* Sr5Fe5O14 (space group Pmmm): r2SCAN+U N_4d(EF) of Sr in states/(eV·Sr atom) 0.002, N_3d(EF) of Fe in states/(eV·Fe atom) 0.085, N_2p(EF) of O in states/(eV·O atom) 0.085
* Ba4Mg3In (space group P4/mmm): r²SCAN real part of the dielectric function at 633 nm -3.0, imaginary permittivity ε″ at 633 nm 14
* Cs2NbTe3 (space group Cmcm): r2SCAN+rVV10 electron density-of-states effective mass 2.1 mₑ, effective density of states in the conduction band at 300 K 7.4e+19 per cm³, energy offset of the next same-spin conduction band 0.01 eV, opposite-spin CB edge relative to the overall CB minimum 0.09 eV, valence-band hole effective mass 11 mₑ, valence-band density-of-states effective mass 10 mₑ
* Hf2VPtN (space group P4/mmm): r²SCAN interband imaginary permittivity ε″ at 0.5 eV 46, interband imaginary permittivity ε″ at 0.75 eV 30, interband imaginary permittivity ε″ at 1 eV 26, interband imaginary permittivity ε″ at 1.25 eV 21, interband imaginary permittivity ε″ at 1.5 eV 20, interband imaginary permittivity ε″ at 2 eV 20
* CuCrHfS4 (space group Imma): r²SCAN electron density-of-states effective mass 0.35 mₑ, effective density of states in the conduction band at 300 K 5.3e+18 per cm³, energy offset of the next same-spin conduction band 0.20 eV, valence-band hole effective mass 0.83 mₑ, valence-band density-of-states effective mass 1.3 mₑ, valence-band effective DOS at 300 K 3.7e+19 per cm³
* Fr2KMoCl6 (space group Fm-3m): HSE computed band gap 3.66 eV
* ordered MgTa0.5Nb1.5N3 (space group C2/m): r²SCAN main component Vzz of the EFG tensor at Mg -0.62 ×10²¹ V/m², electric field gradient asymmetry η at the magnesium nucleus 0.00, Mg quadrupolar coupling magnitude 3.00 MHz, maximum magnesium nuclear quadrupole resonance (NQR) frequency 0.899 MHz, main component Vzz of the EFG tensor at Ta 13.8 ×10²¹ V/m², electric field gradient asymmetry η at the tantalum nucleus 0.40
* Ag6InGa12 (space group R-3m): r²SCAN interband imaginary permittivity ε″ at 0.5 eV 152, interband imaginary permittivity ε″ at 0.75 eV 130, interband imaginary permittivity ε″ at 1 eV 99, interband imaginary permittivity ε″ at 1.25 eV 72, interband imaginary permittivity ε″ at 1.5 eV 46, interband imaginary permittivity ε″ at 2 eV 24
* MgCuAs (space group P4/nmm): r²SCAN effective mass of electrons in the (001) plane 0.43 mₑ, electron effective mass along c 0.34 mₑ
* ordered LaSe0.25S0.75 (space group Cmmm): r2SCAN+rVV10 interband imaginary permittivity ε″ at 3 eV 2.5, interband imaginary permittivity ε″ at 5 eV 4.6
* FrPt2Te3 (space group R-3m): r2SCAN+rVV10 formation energy from the elements -0.67 eV per atom
* Li4RuTcO6 (space group C2): r²SCAN electron density-of-states effective mass 15 mₑ, effective density of states in the conduction band at 300 K 1.4e+21 per cm³, energy offset of the next same-spin conduction band 0.39 eV, valence-band hole effective mass 29 mₑ, valence-band density-of-states effective mass 22 mₑ, valence-band effective DOS at 300 K 2.5e+21 per cm³